Compound & Space group & System & Functional & Remark & Result \\
\hline
monoclinic HfO2 & P21/c & La on Hf's site next to interstitial Li, charge +2, spin 1, about C1 symmetry, nucleus: La with 7 O at 2.29 to 2.44 Å, part of the defect, 2.38 Å from the atom with the most spin & HSE06 & - & Voronoi spin population of the atom 0.037 electrons; PAW-sphere s spin population of the atom 0.005 electrons; p contribution to the site's PAW-sphere spin magnetisation 0.025 electrons; d contribution to the site's PAW-sphere spin magnetisation 0.004 electrons; f-projected spin magnetization within the atom's PAW sphere 0.005 electrons \\
beta-gallium sesquioxide & C2/m & Cr replacing Ga, charge +3, on the Ga site with 4 O at 1.84 to 1.87 Å, atom: Ga with 4 O at 1.81 to 1.98 Å, 3.1 Å from the defect & PBEsol ΔSCF on r2SCAN geometries & such values missed their lab check, which had only other elements & Ga 2p BE shift referenced to the same crystallographic site in the pristine host 1.29 eV; Ga 2p BE shift referenced to the mean over Ga sites in the pristine host 1.35 eV \\
amorphous SiO_x (x = 1.75) in a supercell of composition Si$_{40}$O$_{70}$ & - & one N2 molecule, energetically preferred site in one glass model, centered 3.17 Å from the nearest atom of the unperturbed network, closest approach N–O at 3.17 Å & r2SCAN on r2SCAN+rVV10 geometries & not checked against measurements; the glass is a bond-switching model & solution energy (relative to the free gas, negative if bound) -0.08 eV \\
polar Pca2₁ phase of HfO$_2$ with 3.12 cat.% Mg and 6.25 cat.% Nb & - & zero external stress, one Hf$_{29}$Nb$_2$MgO$_{64}$ SQS supercell, one domain, index 1 for the long axis and 3 for the polar axis, pointing along P relative to fluorite & HSE06 & not checked against measurements & piezoelectric strain constant d$_{33}$ -1.6 pm/V; piezoelectric strain constant d$_{31}$ -5.3 pm/V; piezoelectric strain constant d$_{32}$ -1.5 pm/V; piezoelectric strain constant d$_{15}$ -4.2 pm/V; piezoelectric strain constant d$_{24}$ 5.9 pm/V; effective d33,f of a film clamped by its substrate, along c -3.34 pm/V \\
NH3 adsorbed on Rh(111) precovered with 1.3 hfac per nm² & - & 1.57 nm² cell, hfac: hexafluoroacetylacetonate & rev-vdW-DF2 & this method missed its lab check on clean surfaces & ΔE$_{ads}$ (negative for stable adsorption) -1.66 eV \\
an O vacancy with added H near the interface of amorphous HfO2 on amorphous SiO2 & - & 5.5 Å into the amorphous SiO2 from interface 1 & r2SCAN & one site in one model; not checked against measurements & binding energy (positive if bound) relative to interstitial H 4.0 Å into the amorphous SiO$_2$, Fermi level at the VBM of amorphous HfO$_2$ -0.98 eV; energy to release H to an interstitial site 4.0 Å into amorphous SiO$_2$, Fermi level at mid-gap of amorphous HfO$_2$ 0.27 eV \\
a-Si$_3$N$_4$ with F and NH after structural rearrangement & - & one impact of a neutral 50 eV Ar atom, incident at 55° from the normal, on a line that passes 0.90 Å from H 0.7 Å above the top and 0.89 Å from N at the top, slab at 0 K, at the moment of the greatest force on the projectile & r2SCAN & not checked against measurements; one trajectory, not a mean; a learned potential made the glass & potential energy U, with U = 0 for the slab at rest and the projectile infinitely far away 14.06 eV \\
the reaction cyclo[CCCHCCH(O)CH]* → CHCCCHCCHO* on Ir(100) & - & - & r2SCAN+rVV10//rev-vdW-DF2 & the same calculation in rev-vdW-DF2 missed its lab check & transition-state energy relative to the adsorbed reactant 0.67 eV \\
clean amorphous Al$_2$O$_3$ surface & - & one impact of a neutral 25 eV Ar atom, θ$_i$ = 0°, aim point 0.1 Å off the centre of the largest gap between the top atoms, impact parameters 0.60 Å to O (1.6 Å below the top) and 1.78 Å to Al (1.7 Å below the top), T = 0 K, at the instant of maximum force on the projectile & PBEsol on r2SCAN geometries & not checked against measurements; one trajectory, not a mean; a learned potential made the glass & potential energy U, with U = 0 for the slab at rest and the projectile infinitely far away 7.97 eV \\
amorphous InGaZnO_x (In/Ga/Zn molar ratio 3/1/1) & - & O atom (bonded to 3 In and 1 Ga; 3.93 Å from the defect) at an O vacancy with one H 4.0 Å away (charge -1; as H on metal; the missing O was bonded to 2 In and 2 Zn; the metals nearest to the vacant site are Ga at 1.6 Å, In at 1.6 Å, Zn at 2.1 Å, Ga at 3.2 Å and Zn at 3.4 Å) & LAK on r2SCAN geometries & such values missed their lab check; a learned potential made the glass; it may ionize in a larger cell; metals trap two of the electrons, and in HSE06 such forms are almost never as stable as charge +1 & ¹⁷O C_Q 1.49 MHz \\
thermal ALD of Ni2Si on Ni-terminated δ-Ni2Si(100) (axes b < a < c) from NiCp2, then SiH2Cl2 & - & doses: 10 Pa for 2 s then 100 Pa for 10 s, with 5 s purges & a mean-field microkinetic model on r2SCAN+rVV10//rev-vdW-DF2 (worse than guessing on published processes) & this model missed its lab check; the model has no sink for the precursor's carbon, so any that stays limits growth; some by-products' volatility is assumed; self-limited growth, off the film's composition, with solid SiC favoured & net Ni deposition per ALD cycle at 300 °C 0.28 atoms/nm²; net Si deposition per ALD cycle at 300 °C 0.56 atoms/nm² \\
reaction Hf(CH3)2Cp2(g) + SiCl4(g) + 9 H2(g) → HfSi(s) + 9/2 C2H4(g) + 3 CH4(g) + 4 HCl(g) & - & - & optB88-vdW//rev-vdW-DF2 & this method missed its lab check, putting depositions too far uphill & ΔE$_{rxn}$ (electronic) 1.26 eV; ΔG$_{rxn}$ (200 °C, each gas at 1 bar) 0.97 eV; ΔG$_{rxn}$ (300 °C, each gas at 1 bar) 0.71 eV; ΔG$_{rxn}$ (400 °C, each gas at 1 bar) 0.48 eV \\
4H-carborundum & P6$_3$mc & complex formed by vanadium replacing Si and Al replacing Si, ground-state configuration in each charge state & HSE06 & not checked against measurements & lowest principal value of the force dipole tensor at defect charge q = -1, Fermi level at the top of the valence band (positive when it dilates the crystal) 9.0 eV; elastic dipole tensor, middle principal component, q = -1, E$_F$ at VBM, positive if the defect expands the lattice 10.2 eV; largest eigenvalue of the defect force-dipole tensor at charge -1, with the Fermi level at the valence band edge (positive when the defect expands the lattice) 13.3 eV \\
N at the Σ7 (321) symmetric tilt boundary with a [$\bar{1}$11] tilt axis in bcc tungsten & - & solute in interstitial positions, 1.06 per nm² of boundary area & r2SCAN + Landauer transport & this method missed its lab check on pure metals' clean boundaries; may not be converged & added area-specific resistance vs. the undoped boundary 0.070 fΩ m²; AR 1.24 fΩ m²; mean reflection coefficient for electrons 50.9 %; Landauer–Büttiker conductance per unit area 0.4087 ×10¹⁵ S/m² \\
amorphous SiO$_2$ slab bearing 4.1 OH per square nanometer of surface & - & band of the antisymmetric C-H stretch of CH2 bonded to C and N (mixed with the antisymmetric C-H stretch of CH3 bonded to N; one mode per cell) at the reacting site after the step (O)2Hf(NEtMe)2* + H2O → (O)2Hf(NEtMe)(OH)* + HNEtMe (earlier: Hf(NEtMe)4 binds at O-H and loses NEtMe as HNEtMe, then the grafted group loses NEtMe as HNEtMe to another O-H), A$_{cell}$ = 1.5 nm² & rev-vdW-DF2 & not checked against measurements; one small patch, and a learned potential made the glass; the product may have lower forms & IR intensity per cell with the field normal to the surface 1.5 km/mol \\
a-InGaZnO$_4$ at a low density of 5.53 g/cm³ & - & O atom (neighbours Zn at 1.96 Å (which has 4 O), Zn at 2.09 Å (4 O), In at 2.11 Å (5 O), In at 2.30 Å (5 O)), pristine, quenched model 7, 1 eV broadening, energies calibrated against the measured ZnO peak & r2SCAN with a full core hole & not checked against measurements; a learned potential made the glass & O K-edge XANES peak height (absolute cross section, peak 1 of 2) 1.08 Mb; O K-edge absorption cross section at the 2nd of 2 peaks 0.97 Mb \\
hydroxylated SrO-ended tetragonal SrTiO$_3$(001) slab, 3.3 nm⁻² OH bridging two Sr plus 3.3 nm⁻² lattice OH & - & etch step *Ti + *OH + HF(g) + NH3(g) → *Ti-F + H2O(g) + NH3(g) (HF turning OH into H2O, with NH3 as the proton's relay, with its F going to Ti), A = 1.21 nm² per surface cell & r2SCAN+rVV10 & not checked against measurements; the surface is metastable, as it has a lower form & E$_{coads}$ of both molecules before reaction (negative if bound) -1.58 eV; reaction energy ΔE = E(separated products) − E(separated reactants) 0.16 eV; reaction energy from the separated reactants to the separated products, at the best site found -0.31 eV; reaction energy to the adsorbed products, referenced to the separated reactants, excluding desorption -1.31 eV \\
amorphous Ga-Zn oxide (Ga:Zn = 1:1) & - & O atom (bonded to 1 Ga and 2 Zn; 2.50 Å from the defect) at an O vacancy (charge 0; the missing O was bonded to 2 Ga and 1 Zn; nearest metals Ga at 1.2 Å, Ga at 1.6 Å, Zn at 2.1 Å, Zn at 2.8 Å and Ga at 3.2 Å) & r2SCAN & not checked against measurements; a learned potential made the glass; with the core hole its sign may differ & O 1s XPS binding energy shift (initial-state approximation) referenced to the mean of all O sites in the defect-free film -0.53 eV; initial-state chemical shift of the O 1s XPS binding energy from the same atom's defect-free value -0.20 eV \\
wurtzite GaN & P63mc & Fe on Ga's site next to Sc on Ga's site, charge 0, spin 5/2, about C1 symmetry & DD-PBE0 on HSE06 geometries & - & N↑ − N↓ summed over all Fe atoms 4.05 electrons; N↑ − N↓ summed over all Ga atoms 0.12 electrons; N↑ − N↓ summed over all N atoms 0.81 electrons; N↑ − N↓ summed over all Sc atoms 0.03 electrons \\
shorted MFM capacitor with a Pca21 Hf$_{0.5}$Zr$_{0.5}$O$_2$(001) ferroelectric layer and LaNiO$_3$(001) electrodes (LaO termination) & - & 8 cation planes thick, ordered alloy, cubic perovskite LaNiO3 strained to fit the film, abrupt single-domain model, polarization counted from cubic fluorite & PBEsol on r2SCAN+rVV10 geometries & the same calculation in r2SCAN+rVV10 missed its lab check; the electrode is strained by up to 6.2%; an electrode reconstructed; includes any change in the interface's bonding & change in electron barrier height on polarisation reversal (pointing away from the electrode minus towards it) 0.35 eV \\
pristine AlN (10$\bar{1}$0) facet & - & C atom (in C6O5W; bonded to W, and to N of the surface) of reacted W(CO)6 (split into C6O5W (on Al and N) and O (on Al)), coverage 1.08 × 10¹⁴ cm⁻² & HSE06 ΔSCF on r2SCAN+rVV10 geometries & its lab check passed, but had no case like this; other products may be lower; less sure, as electrons probably drifted into a level that the hole pulls down & C 1s binding energy (referenced to the vacuum level of the adsorbate-free surface, calibrated to one measured line) 290.69 eV \\
indium zinc oxide (amorphous, 5 In per 1 Zn) & - & O atom (of a hydroxyl; neighbours In at 2.26 Å (which has 6 O), In at 2.30 Å (5 O), In at 2.33 Å (6 O); H at 1.007 Å; 1.01 Å from the defect) at interstitial H (charge +1; as a hydroxyl; nearest metals In at 2.6 Å, In at 2.7 Å, In at 2.8 Å, In at 2.9 Å and In at 3.0 Å), 1 eV broadening applied, energy calibrant: measured ZnO peak & LAK with a full core hole on r2SCAN geometries & such values missed their lab check; a learned potential made the glass & photon energy at which the O K-edge absorption cross section first reaches 0.25 Mb 532.78 eV; center of mass of the O K-edge XAS spectrum between 528 and 548 eV 539.25 eV; O K-edge XAS peak position (1st of 3 peaks) 534.4 eV; energy position of oxygen K-edge XANES peak 2 of 3 539.0 eV; energy of the 3rd of 3 peaks in the O K-edge XAS spectrum 545.2 eV \\
interstitial C at the coincidence interface of Si-terminated CoSi2(111) with β-Si3N4(0001) & - & one solute atom per 0.49 nm², matched at 4:1 surface cells, rotated by 0°, Si3N4 strained by -1.2% and -1.2% & r2SCAN & not checked against measurements; an idealized interface, with no sites tried inside the Si3N4; it's nearly two separate defects in one place; depends on the coverage, as the cell is narrow & segregation energy from its most stable form, which pushes one Co off its site into an interstice, in bulk CoSi2 (negative if bound) (most stable site) -0.91 eV \\
orthorhombic Sb2Se3 & Pnma & Mg on Sb's site, on the 4c site with 6 Se neighbours at a mean 2.95 Å & r2SCAN+rVV10 with HSE06 band edges & this method missed its lab check & most positive thermodynamically stable charge state 1 e; lowest stable charge state q -1 e \\
indium zinc oxide (amorphous, 1 In per 3 Zn) & - & O atom (bonded to 1 In and 3 Zn at 1.97 to 2.07 Å), quenched, defect-free, sample ID 7 & LAK on r2SCAN geometries & such values missed their lab check; a learned potential made the glass & ¹⁷O C_Q -3.15 MHz \\
Sc–O bond cleavage in Sc(OH)F(H$_2$O)-OSc(OH)$_2$(H$_2$O) (a cluster model of Sc$_2$O$_3$) by H$_3$PO$_4$ in aqueous solution & - & 3 additional explicit waters, etchant concentration 1 mol L⁻¹, via initial coordination of the entering ligand to the metal, not the lowest route located & LC-ωPBE-D3(BJ)/SMD//B3LYP-D4 & this method missed its lab check; the metal has fewer neighbors than in many solids, so may react far more easily than its film; the metal may hold too few waters; ωB97M-V's barriers on metals are below measured ones; forms with a further bridge, which can be much lower, were left out & Gibbs energy of activation at 25 °C taken as the largest increase from the reactants or any preceding minimum 49.1 kJ/mol \\
diffusion of the interstitial C along the coincidence interface of NiAl(110) with Ru(0001) & - & commensurate 8:15 supercell, rotated 30°, with Ru strained -0.2%/-2.2% & r2SCAN & this method missed its lab check; an idealized interface & defect segregation energy, E$_{seg}$, from the NiAl bulk to the boundary (negative for attraction) -2.37 eV \\
trinickel silicide & Pm$\bar{3}$m & Nb replacing Ni, chemical potentials bounded by the elemental phases or spontaneous vacancy formation, competing compounds not considered & r2SCAN & not checked against measurements & solution energy of Nb under Ni-rich conditions, relative to bulk Nb 1.25 eV; solution energy of Nb under Si-rich conditions, relative to bulk Nb 0.67 eV \\
HCOOH adsorbed on the Mo(110) surface with 2.3 preadsorbed Cp ligands per nm² & - & lateral cell area: 1.75 nm² & rev-vdW-DF2 & this method missed its lab check on clean surfaces; the clean surface's cell may differ in width & ΔE$_{ads}$ relative to the clean surface (positive = weaker adsorption) 0.02 eV \\
H$_2$* → 2 H* on Al-terminated Al$_3$Ti(110) with 11.4 Cl atoms per nm² preadsorbed & - & lateral cell area: 1.4 nm² & RPBE//rev-vdW-DF2 & the surface itself rearranges; the layer rearranges into a lower form than its reference; an adsorbed state may be short-lived; the layer has a lower arrangement that the search missed; the barrier may be far too high, as the path may not begin at the reactant's lowest pose; may include a further rebuilding of the surface; a lower path may have been missed; DFT didn't follow the whole path & reverse activation barrier from the separately adsorbed products 1.29 eV \\
aqueous cleavage of the Si-C bond of Si(OH)2-CH2 in the ring Si(OH)2CH2(SiH2CH2)2 (a cluster model of SiC or SiCO) by HF & - & 3 extra explicit H2O, [etchant] = 1 M, associative pathway & ωB97M-V/C-PCM//B3LYP-D4 & this method missed its lab check; a lower path may exist & Gibbs energy of activation at 25 °C taken as the largest increase from the reactants or any preceding minimum 174.5 kJ/mol; log10 of the reaction rate per bond in 1/s from the Eyring equation at 25 °C with 1 M etchant -17.8 \\
cubic SrTiO3 (Pm-3m) with H on 2.08% of the O sites (1.0×10²¹ cm⁻³) & - & periodic array of neutral dopants, at the undoped r2SCAN lattice & r2SCAN & not checked against measurements & SOC-induced change in E$_F$ − E$_{CBM}$ (undoped host, rigid-band approximation, same electron concentration) 0.010 eV \\